Compound & Space group & Method & Result \\
\hline
RbAg$_{2}$NbCl$_{8}$ & P$\bar{1}$, #2 & r²SCAN+rVV10 & distance to the next valence band 0.68 eV \\
CaLa2N & P-3m1 & r²SCAN+rVV10 & interband ε2 (0.5 eV) 57; interband ε2 (0.75 eV) 41; interband ε2 (1 eV) 25; interband ε2 (1.25 eV) 22; interband ε2 (1.5 eV) 20; interband ε2 (2 eV) 6.8 \\
PaPSe & I4/mmm, #139 & DFT (r2SCAN) & resistivity times mean free path along worst axis 171 ×10⁻¹⁶ Ω m² \\
langasite & P3, #143 & DFT (r2SCAN) & r2SCAN gap without the coupling 4.48 eV \\
MgFe$_{2}$O(PO$_{4}$)$_{2}$ & Pnma, #62 & r²SCAN+U & magnetic moment 0.0 μB per atom \\
YSc$_{2}$Ag$_{2}$ & Cmcm, #63 & DFT (r2SCAN) & electrons per atom (filled shells, Y 4d) 2.2; band centre from the Fermi level (filled shells, Y 4d) -1.64 eV; electrons per atom (filled shells, Sc 3d) 1.8; band centre from the Fermi level (filled shells, Sc 3d) -1.16 eV; electrons per atom (filled shells, Ag 4d) 9.7; band centre from the Fermi level (filled shells, Ag 4d) -5.29 eV \\
Mg$_{6}$AuIn$_{3}$ & P2$_{1}$/m, #11 & DFT (r2SCAN) & states at Fermi level with spin-orbit coupling 0.35 per eV per atom \\
Cu$_{9}$Ta$_{16}$O$_{48}$ & Fmmm, #69 & hybrid DFT (HSE06) & sizes of the largest moments within atomic spheres (Cu) 0.75 μB \\
Na$_{2}$IrTeO$_{6}$ & R3, #146 & r²SCAN shifted to the HSE06 gap & calculated onset above band gap 0.03 eV; onset of direct absorption at 10 per μm 1.99 eV; direct absorption at 589 nm 15 per μm; efficiency of an ideal solar cell 0.5 μm thick by direct absorption 22.2 % \\
RbNaCa₂I₆ & R3 & r²SCAN+rVV10 & volume 42 Å³ per atom \\
Ge$_{2}$PoO$_{6}$ & P$\bar{3}$1m, #162 & DFT (r2SCAN) & electron effective mass 0.74 electron masses \\
Ca$_{6}$ZnIn$_{5}$ & Cmmm, #65 & DFT (r2SCAN) & mean Bader charge (Ca) 1.31 e; mean Bader charge (Zn) -1.12 e; mean Bader charge (In) -1.34 e \\
La$_{3}$Mg$_{5}$ & Cmmm, #65 & DFT (r2SCAN) & states at the Fermi level 0.81 per eV per atom \\
NiPd2 & Pnma & r²SCAN with spin–orbit coupling & orbital moments (spins along b, Ni) 0.075 μB; orbital moments (spins along c, Ni) 0.069 μB \\
NaBaGaSe$_{3}$ & Pnma, #62 & r²SCAN with spin–orbit coupling & valence spin splitting 0.00 meV; valence spin splitting coefficient α 0.00 eV Å; conduction spin splitting 0.00 meV; conduction spin splitting coefficient α 0.00 eV Å \\
ScMo$_{2}$Al & P4mm, #99 & DFT (r2SCAN) & quadrupole coupling size (Al) 2.52 MHz; highest NQR line (Al) 0.755 MHz \\
Fe$_{2}$IrGe & F$\bar{4}$3m, #216 & DFT (r2SCAN) & bulk modulus 205 GPa \\
Sc$_{3}$CrRu$_{4}$ & P4/mmm, #123 & DFT (r2SCAN) & plasma frequency 4.82 eV; rms Fermi velocity 4.45 ×10⁵ m/s; resistivity times mean free path 11.2 ×10⁻¹⁶ Ω m²; lowest plasma frequency 3.38 eV; highest plasma frequency 5.40 eV; resistivity times mean free path along best axis 9.38 ×10⁻¹⁶ Ω m² \\
PrRh₂Ge₂ & I4/mmm, no. 139 & DFT (r2SCAN) & field gradient Vzz (Rh) -2.68 ×10²¹ V/m²; field gradient's asymmetry (Rh) 0.00; field gradient Vzz (Ge) 5.64 ×10²¹ V/m²; field gradient's asymmetry (Ge) 0.00; quadrupole coupling size (Ge) 26.7 MHz; highest NQR line (Ge) 4.45 MHz \\
Sn4SbTe2S & P2/m & r²SCAN+rVV10 & states at the Fermi level 0.38 per eV per atom \\
Ba$_{2}$AgZn$_{4}$Al$_{3}$ & P$\bar{4}$m2, #115 & DFT (r2SCAN) & interband ε2 (0.5 eV) 71; interband ε2 (0.75 eV) 46; interband ε2 (1 eV) 31; interband ε2 (1.25 eV) 21; interband ε2 (1.5 eV) 21; interband ε2 (2 eV) 18 \\
Na$_{2}$PbHf$_{3}$O$_{8}$ & R3m, #160 & DFT (r2SCAN) & electrons per atom (filled shells, Pb 6s) 1.8; band centre from the valence band top (filled shells, Pb 6s) -5.52 eV; electrons per atom (filled shells, Pb 6p) 1.0; band centre from the valence band top (filled shells, Pb 6p) -3.21 eV; electrons per atom (filled shells, Hf 5d) 1.7; band centre from the valence band top (filled shells, Hf 5d) -3.71 eV \\
In(TeO$_{3}$)Cl & P2$_{1}$/c, #14 & r²SCAN+rVV10 & hole mass (along b) 2.4 m_e; hole mass (at 3° from the normal to the ab plane) 5.3 m_e; hole mass (at 3° from a) 21 m_e \\
braunite Mn$_{7}$SiO$_{12}$ & - & r²SCAN+U & elastic constant (C11) 276 GPa; elastic constant (C12) 128 GPa; elastic constant (C13) 133 GPa; elastic constant (C33) 309 GPa; elastic constant (C44) 71.7 GPa; elastic constant (C66) 42.0 GPa \\